DFT results

NaY2AgSe4 (P2/m), -1% uniaxial strain along [010]
functional: r²SCAN
E_strain: 0.663 meV/atom
uniaxial normal stress (compression negative): -0.858 GPa

TeSe2 (R-3m), under uniaxial strain of +1.5% in the [1-100] direction, other dimensions fixed
functional: LDA
E_strain: 1.496 meV/atom
uniaxial normal stress (compression negative): 1.191 GPa

Th2NAsO (P3m1), under biaxial strain of +1.5% in the (0001) plane
functional: r²SCAN+D3(BJ)-ATM
E_strain: 6.516 meV/atom
average in-plane stress (tensile positive): 3.412 GPa

copper trifluoride (CuF3) (R-3c), under biaxial strain of -1.2% in the (10-10) plane
functional: HSE
remark: doubtful
E_strain: -136.8 meV/atom
average in-plane stress (tensile positive): -1.643 GPa